First-principles data

Ni2Co7Fe (P-1) | GGA-PBEsol | density of states within about 0.4 eV of the Fermi level 1.104 states/eV per atom | spin polarisation near the Fermi level -55.17 % | largest spin moment on one atom 2.564 μB
B8 AlAs, magnesium-for-aluminum substitution, substitution level 1/18 | HSE (remark: doubtful: it includes the strain energy of another functional's geometry) | substitution energy -0.04 eV
VZrHfS6 (R3), neutral hafnium self-interstitial, 36-site supercell | rVV10 | density of states within about 0.4 eV of the Fermi level 0.387 states/eV per atom | spin polarisation near the Fermi level 90.77 % | net spin moment of the cell 8 μB | largest spin moment on one atom 1.661 μB
Ga2NP (Cm), neutral N vacancy (site 2 of 3), 24-atom cell, from the pure elements | r²SCAN+SOC (remark: doubtful: it includes the strain energy of another functional's geometry) | formation energy 2.52 eV